First-principles data

optB88-vdW//rev-vdW-DF2 predicts that the surface reaction CF$_3$C(O)$_2$CHC(O)CF$_2$O_ads → CF$_2$C(O)CHC(CF$_3$)(O)O_ads + O_ads on single-crystal Cu(111) (remark: not checked against measurements) has a reaction energy (each species adsorbed separately) of 1.17 eV.
rev-vdW-DF2 gives the reaction Al(acac)* → Al* + acac* on Mo(321) (acac: acetylacetonate) (remark: this method puts whole depositions too far uphill) a reaction energy (each species adsorbed separately) of -0.15 eV.
RPBE//rev-vdW-DF2 predicts that the surface reaction SiHF* → SiH* + F* on the Si-terminated PtSi(011) surface (axes b < a < c) (remark: not checked against measurements) has a reaction energy (each species adsorbed separately) of -0.35 eV.
rev-vdW-DF2 predicts that the reaction Ru(chd)(CO)3* → Ru(chd)(CO)2* + CO* on Ru(10-15) (chd: 1,3-cyclohexadiene) (remark: this method puts whole depositions too far uphill) has a reaction energy (each species adsorbed separately) of -1.72 eV.
rev-vdW-DF2//r²SCAN+rVV10 gives the reaction O-H* + HfCl4 → O-HfCl3* + HCl at a full inhibitor layer of butylamine (bound by BuNH2 + OH* → C4H10N* + H2O; 4.2 per nm²), less one molecule per cell, on amorphous HfO2 with 6.7 OH per nm² (1.19 nm² cell) (remark: not checked against measurements; one patch of a glass that a learned potential made; the separated products may be too high) a reaction energy (from the separated reactants to the separated products) of -0.83 eV.
optB88-vdW//rev-vdW-DF2 predicts that the reaction CH3CH2CH2CH3* → CH3CH2CH2CH2* + H* on Rh(111) (remark: not checked against measurements) has a reaction energy (each species adsorbed separately) of 0.15 eV.
RPBE//rev-vdW-DF2 predicts that the reaction Ir(CH2CHCH2)3* + O* → Ir(CH2CHCH2)2* + CH2CH(CH2)O* on Ir(211) (remark: this method puts whole depositions too far uphill) has a reaction energy (each species adsorbed separately) of -0.16 eV.
PBE0-D3(BJ) on r²SCAN+rVV10 geometries gives the reaction Si-H + H2O → Si-OH + H2 of one molecule with one Si-H bond in SiN:H (Si-rich, amorphous, H content 13 at.%, model Si$_{52}$N$_{56}$H$_{16}$) (at one 1.48 Å bond picked as typical, with the attacked Si bonded to 1 H, 2 N and 1 Si, and the leaving H to 1 Si) (remark: the same calculation in r2SCAN+rVV10 missed its lab check on reaction energies; the glass is a bond-switching model) a reaction energy (from the free gas and the empty glass, with the by-product removed to the gas, negative if favourable) of -0.89 eV.
rev-vdW-DF2//r²SCAN+rVV10 predicts that the reaction Mg(C5H5)2(g) → MgC5H5* + C5H5* (dissociative adsorption; MgC5H5 goes to the N atom and C5H5 to the Ga atom) at two top atoms that surface each other across a trough (bare Ga and bare N) on clean GaN(10$\bar{1}$0) surface (lateral cell area of 1.32 nm²) (remark: not checked against measurements) has a reaction energy (from the separated reactants to the product) of -2.23 eV.
r²SCAN+rVV10 gives the reaction N-H* + HfCpCl3 → N-Hf(C5H5)Cl2* + HCl (HfCpCl3 = trichloro(cyclopentadienyl)hafnium) on AlN(0001), with NH2 on three in four of the top Al atoms and NH3 on the rest (1.00 nm² cell) (remark: not checked against measurements; the adsorbed by-product has given its proton to another atom; the polar slab has an unscreened field) a reaction energy (from the separated reactants to the adsorbed products) of 0.00 eV and a desorption energy of the gaseous product of 0.12 eV.
HSE06-D3(BJ)//r²SCAN+rVV10 predicts that the reaction C2H3O2* + NH3 → AcOH + NH2* at a full inhibitor layer of acetic acid (bound by AcOH + OH* → C2H3O2* + H2O; 3.4 per nm²) on non-crystalline SiO$_2$ with 4.1 surface OH groups per square nanometer (slab cell with a surface area of 1.45 nm²) (remark: r2SCAN+rVV10 missed its lab check on layers' densities and losses; one patch of a glass that a learned potential made; the slab has a lower form) has a reaction energy (from the separated reactants to the adsorbed products) of -0.12 eV, a reaction energy (from the separated reactants to the separated products) of 0.49 eV and a desorption energy of the gaseous product of 0.61 eV.
rev-vdW-DF2 predicts that the reaction AlH2(Cp)* → AlH(Cp)* + H* on Al/Co-terminated CoAl(110) (remark: this method puts whole depositions too far uphill) has a reaction energy (each species adsorbed separately) of -0.08 eV.
RPBE//rev-vdW-DF2 gives scission of chemisorbed SiH$_2$Cl$_2$ into adsorbed SiH$_2$Cl and adsorbed Cl on CsCl-type RuSi(110) with Ru/Si termination (remark: not checked against measurements) a reaction energy (each species adsorbed separately) of 0.38 eV.
RPBE//r²SCAN+rVV10 predicts that the etch step (*Ge)(*Si)GeCl2 + Cl2(g) → (*Ge)GeCl3 + *SiCl (Cl2 breaking the Ge-Si back bond; once the site has reacted with 1 Cl2) on Si0.5Ge0.5(100)-(2×1), with one Cl on each dimer atom (at the Ge that starts bonded to Cl at 2.18, Cl at 2.27, Si at 2.44 and Ge at 2.52 Å, whose 2.44 Å bond breaks, 1.22 nm² cell) (remark: not checked against measurements; includes the strain of a crowded layer; one random arrangement of the alloy) has a reaction energy (from the separated reactants to the product) of -1.31 eV.
RPBE//rev-vdW-DF2 gives bond cleavage in Ta(NH$_3$)Br$_4$* yielding Ta(NH$_3$)Br$_3$* + Br* on ε-TaN(10$\bar{1}$1) terminated by N atoms (remark: this method puts whole depositions too far uphill) a reaction energy (each species adsorbed separately) of -1.11 eV.
optB88-vdW//rev-vdW-DF2 gives the reaction TaF* + H* → Ta* + HF* on Si-terminated TaSi2(10-12) (remark: this method puts whole depositions too far uphill) a reaction energy (each species adsorbed separately) of 2.69 eV.
rev-vdW-DF2 gives dissociation of adsorbed SiH$_2$OCH(CH$_3$)$_2$ into SiHOCH(CH$_3$)$_2$* and H* on Si-terminated C54 TiSi$_2$(111) (remark: not checked against measurements) a reaction energy (each species adsorbed separately) of -0.06 eV.
RPBE//r²SCAN+rVV10 predicts that the etch step *InF + *O + HF(g) + H2O(g) → *InF-F + *O-H + H2O(g) (HF splitting its H-F bond over InF and O, with H2O as the proton's relay) on fluorinated cubic bixbyite In$_2$O$_3$(111) (bridging F: 3.4 nm⁻²) (at a site with one In that starts bonded to O at 2.15, O at 2.16, O at 2.20, O at 2.25, O at 2.27 and F at 2.28 Å, 1.78 nm² cell) (remark: not checked against measurements; other bonds change too; the path is probably at a poor site; the product isn't quite the equation's) has a reaction energy (from the separated reactants to the separated products) of -0.47 eV, a reaction energy (from the separated reactants to the adsorbed products, before desorption) of -0.74 eV and a desorption energy of the gaseous product of 0.26 eV.
r²SCAN+rVV10 gives the reaction HfCp2Me2 → Hf(C5H5)2Me* + Me* (HfCp2Me2 = bis(cyclopentadienyl)dimethylhafnium) at a full inhibitor layer of trimethoxy(propyl)silane (bound by Si(nPr)(OMe)3 → SiC5H13O2* + CH2O* + ½ H2; 2.0 per nm²) on bare W(110) slab (slab cell with a surface area of 1.48 nm²) (remark: not checked against measurements; a product has no bond to the surface, and might desorb; the inhibitors move aside, over an unknown barrier) a reaction energy (from the separated reactants to the adsorbed products) of -0.23 eV.
rev-vdW-DF2 predicts that the reaction COH* → OH* + C* on Ni/Si-terminated NiSi(010) (axes b < a < c) (remark: not checked against measurements) has a reaction energy (each species adsorbed separately) of -1.20 eV.
r²SCAN+rVV10 predicts that the reaction RuO4 → RuO3* + O* at a full inhibitor layer of butanethiol (bound by BuSH → C4H9S* + ½ H2; 5.6 per nm²), less one molecule per cell, on TiN (100), bare (slab cell with a surface area of 1.78 nm²) (remark: not checked against measurements; the inhibitors move aside, over an unknown barrier; the reference layer relaxed to a lower form) has a reaction energy (from the separated reactants to the adsorbed products) of -5.30 eV.
rev-vdW-DF2 gives the surface reaction SiHCl$_3$_ads → SiCl$_3$_ads + H_ads on single-crystal Ni(111) (remark: not checked against measurements) a reaction energy (each species adsorbed separately) of -1.49 eV.
HSE06-D3(BJ)//r²SCAN+rVV10 with a CCSD(T) cluster correction predicts that the etch step (*Si)3Si• + ClF3(g) → (*Si)3SiF + ClF2(g) (the dangling bond taking F from ClF3) on H-terminated Si(111) (one H per surface Si atom) (1.15 nm² slab model) (remark: not checked against measurements; other bonds change too) has a reaction energy (from the separated reactants to the separated products) of -3.81 eV and a reaction energy (from the separated reactants to the adsorbed products, before desorption) of -3.43 eV.